First-principles data

Crystal; Space group; System; Method; Remark; γ_surf [J/m²]
Cd(SH)Br; P63mc; (11-22) surface; r²SCAN+rVV10; -; 0.33
defect pyrochlore Pb4Ru4O13; -; (210)-oriented surface; r²SCAN+rVV10; -; 1.35
ZrTaC2; I41/amd; (100)-oriented surface; r²SCAN; -; 1.60
MgAuGa; F-43m; (331)-oriented surface; r²SCAN; -; 0.93
La3Fe2Sb6; P21/m; (101)-oriented surface; r²SCAN; -; 0.76
ScHf2N; P-3m1; (0001)-oriented surface; r²SCAN; -; 1.77
Al5Mo7N14; Cmcm; (201) surface; r²SCAN; -; 2.42
NiScAlO4; P4122; (102)-oriented surface; r²SCAN+U; -; 1.85
ordered Zr2W1.5Mo1.5Re; R-3m; (0001)-oriented surface; r²SCAN; -; 3.01
HfCu3; P63/mmc; (30-31)-oriented surface; r²SCAN; -; 1.77
Ni2PtN; Cmcm; (041)-oriented surface, ISPIN = 1; GGA-PBEsol; -; 0.86
zinc titanium nitride; P-4m2; (001)-oriented surface; r²SCAN; -; 1.86
Bi2Cu2Se5; P3m1; (0001)-oriented surface, alternative termination; r²SCAN+rVV10; -; 0.18
Mg3B2N4; P42/nnm; (110) surface; r²SCAN; -; 0.43
ordered InSb0.25As0.75; Pmn21; (210)-oriented surface; r²SCAN+rVV10; -; 0.56
PdHfTi2S6; Cm; (101)-oriented surface; r²SCAN; -; 0.40
LiCuSnTe2; Pnma; (102) surface; r²SCAN+rVV10; -; 0.35
Ru2ZnSn; Fm-3m; (110)-oriented surface; GGA-PBEsol; -; 1.84
Ga2AlP3; P3m1; (01-13)-oriented surface; r²SCAN; may be polar; 1.08
Ni2In-type dicobalt germanide; -; (0001)-oriented surface; r²SCAN; -; 1.14
SrMgCdP2; P21/m; (11-1)-oriented surface; r²SCAN; -; 0.56
Ti3Os4Ge; Im-3m; (110)-oriented surface; r²SCAN; -; 2.77
Li3Cu4O8; P-1; (20-1) surface; r²SCAN; -; 0.26
Sc3ZrAs4; P4/mmm; (001)-oriented surface; r²SCAN; -; 0.74
Lu6Pd16In7; Fm-3m; (110)-oriented surface; r²SCAN; -; 1.17
Pd4AgHg3; P4/mmm; (113) surface; r²SCAN; -; 1.10
KIr4GaAl2Ge; P4/nmm; (001)-oriented surface; r²SCAN; -; 0.08
ScWRu2; Fm-3m; (111)-oriented surface; r²SCAN; -; 2.20
Sr3NTe; Pm-3m; (210)-oriented surface; r²SCAN; -; 0.24
potassium wolframate; C2/m; (11-1)-oriented surface; r²SCAN; -; 0.28
Ag2CdSnSeS3; Cm; (111) surface; r²SCAN+rVV10; -; 0.53
WGa4; Im-3m; (111) surface; r²SCAN; -; 1.59